DFT results

[r²SCAN] FeNi5P [P4/mmm]: cell volume per atom = 11.2 Å^3/atom
[SG4] Ag2CdGeS4 [Pna2_1], Pb_Ge, 1 in 4 (remark: doubtful: it includes the strain energy of another functional's geometry): energy of substitution = 1.26 eV
[GGA-PBEsol] InScN2(010) slab [Pmc2_1], 18.3 Å film: surface formation energy = 1.37 J m-2
[r2SCAN+rVV10+SOC] Y3RhGe3 [P-1], neutral Ge_Rh, 28-atom cell, from the pure elements (remark: doubtful: it includes the strain energy of another functional's geometry): formation energy = 1.54 eV
[TASK] 2H delafossite AgAlO2, Pt_Al, 12.5% Pt (remark: doubtful: the moment doesn't fit the electron count, so bands are partly filled on this k-mesh): net magnetic moment of the simulation cell (spin only) = 0.580 Bohr magnetons, largest local magnetic moment (spin contribution) = 0.299 Bohr magnetons
[HSE] Zr3GeO [Cmcm] (remark: doubtful: it includes the strain energy of another functional's geometry): ΔE_f = -1.58 eV/atom
[MACE-MPA-0 (machine-learned potential)] Zr2CuP [Amm2], neutral Zr_Cu, 28-atom cell, from the pure elements: formation energy = 1.65 eV
[r²SCAN] V5InC2 [Immm]: ΔE_f = -0.36 eV/atom